Computed values

methylated a-SiO2 (SiOCH model) with 2.8 Si-CH3 and 1.4 OH per nm², reaction Ru(tmm)(CO)3 → Ru(tmm)(CO)2* + CO (Ru(tmm)(CO)3 = tricarbonyl(trimethylenemethane)ruthenium) at a full inhibitor layer of pivalic acid (bound by tBuCOOH + OH* → C5H9O2* + H2O; 0.7 per nm²), 1.45 nm² cell
functional: rev-vdW-DF2//r²SCAN+rVV10
remark: not checked against measurements; one patch of a glass that a learned potential made; the slab may have a lower form
energy of the separated products relative to the separated reactants: 1.46 eV

low-density non-crystalline InGaZnO4 (mass density 5.53 g/cm³), O atom (bonded to 1 In, 1 Ga and 2 Zn; 2.10 Å from the defect) at an O vacancy holding one H (charge +1; as H on metal; the missing O was bonded to 3 Ga and 1 Zn; nearest metals Ga at 2.1 Å, Zn at 2.2 Å, Ga at 2.4 Å, Ga at 2.5 Å and Ga at 3.1 Å)
functional: LAK on r²SCAN geometries
remark: such values missed their lab check; a learned potential made the glass; the structure isn't a minimum in HSE06
¹⁷O quadrupolar coupling constant C_Q: -1.74 MHz

the reaction Ru(cod)(CO)3(g) + 19 O3(g) → Ru(s) + 11 CO2(g) + 6 H2(g) + 19 O2(g), cod: 1,5-cyclooctadiene
functional: CCSD(T) with measured sublimation enthalpies
change in enthalpy on reaction, ΔH, at 298 K: -69.15 eV

p(2×1)-O/Mo(110) (0.5 ML, threefold hollow), Ga atom (in C4H10Ga; bonded to 2 C, and to 2 O of the surface) of reacted GaEt3 (split into C4H10Ga (on O) and C2H5 (on Mo)), coverage 0.89 per nm²
functional: r²SCAN+rVV10
remark: other products may be lower
bond distance R(Ga–C): 1.96 Å
d_min(Ga_ads–O_surf): 2.02 Å
d_max(Ga–O) to the surface: 2.03 Å
perpendicular height above the outermost heavy atom of the adsorbate-free substrate: 1.7 Å

free-standing HfO2(111) (cubic P-43m parent phase, thickness of 5 cation layers), at +1.5% biaxial strain, bare, held to its symmetry
functional: r²SCAN+rVV10
remark: not checked against measurements; keeps its phase only while its symmetry is held
average bond distance in metal layer 1 counting from the positively polarised surface: 2.170 Å
average bond distance in metal layer 2 counting from the positively polarised surface: 2.163 Å
average bond distance in metal layer 3 counting from the positively polarised surface: 2.168 Å
average bond distance in metal layer 4 counting from the positively polarised surface: 2.165 Å
average bond distance in metal layer 5 counting from the positively polarised surface: 2.171 Å